Computed values

| crystal | system | method | work function [eV] | measured |
|---|---|---|---|---|
| BiSnSbTe4 | neutral Te on the Bi site (TeBi) in a sheet, 28-atom supercell | LDA | 5.03 | - |
| hcp Zn(10-11) slab | 8.3 Å slab | PBE+D4 | 4.18 | Zn (P63/mmc): work function 4.31 eV (293 K, photoelectric threshold) |